Simulation summary

## P at the Ir Σ3 (112)[1-10] symmetric tilt GB (fcc), replacing the least crowded iridium atom, one solute atom for every 0.72 nm²
DFT (r2SCAN) results
remark: this method missed its lab check; the solute relaxes over 1 Å off that site
ΔE_seg (bulk Ir substitutional reference, negative = exothermic segregation): -1.13 eV